Simulation summary

Within DFT-r2SCAN, the (110) surface of RuIrO4 in I41md (6.7 Å film) is found to have a surface energy of 2.16 J/m2. A neutral As-site vacancy (V_As) in SrAsH in P2_1/m (48-atom cell, from the pure elements) was studied in DFT (LDA) (remark: doubtful: it includes the strain energy of another functional's geometry), where its formation energy equals 1.84 eV. A neutral Nb-on-Hf antisite defect (Nb_Hf) (site 2 of 2) in Hf3ZrNb2N6 in P-6m2 (48-atom cell) was studied in r2SCAN+SOC, where its density of states within about 0.4 eV of the Fermi level equals 0.355 states/eV per atom. Sr2PtAl (11-20) in R3m (8.7 Å film) was studied in DFT-PBEsol, where its surface energy equals 0.69 J/m2. A neutral Mg-site vacancy (V_Mg) in CaMg2Rh in Cmcm (32-atom cell, from the pure elements) was studied in optB88-vdW (remark: doubtful: it includes the strain energy of another functional's geometry), where its formation energy equals 1.66 eV. TiVC in I-4m2 was studied in MACE-MPA-0 (machine-learned potential) (remark: without LO-TO splitting), where its highest zone-center phonon frequency equals 661 cm-1. Cu4C4N4Se3S in Cm was studied in DFT-HSE06, where its volume equals 19.8 Å³/atom. CaIrNiP2 (100) in I-4m2 (9.9 Å film) was studied in DFT-r2SCAN, where its work function equals 3.97 eV. Within DFT-r2SCAN, a neutral Na-site vacancy (V_Na) (site 1 of 2) in Na2CaSnBr6 in R3 (30-atom cell, from the pure elements) is found to have a formation energy of 3.73 eV. A substitutional vanadium impurity at the Nb site in NbW3Mo2C3 in P3m1 (1 in 4) was studied in DFT-r2SCAN, where its lattice constant a equals 3.059 Å, its lattice constant c equals 14.00 Å, its mean distance from the doped site to its 3 nearest neighbours equals 2.053 Å and its change in volume per atom equals -0.972 %. Within DFT-HSE06, the (110) surface of HfNH in F-43m (5.2 Å film) is found to have an ionization energy of 5.18 eV. Within vdW-DF3-opt1, a substitutional In impurity at the Si site (In_Si) in Sc6SiS5 in C2/m (1 in 4) (remark: doubtful: it includes the strain energy of another functional's geometry) is found to have a substitution energy of 1.77 eV.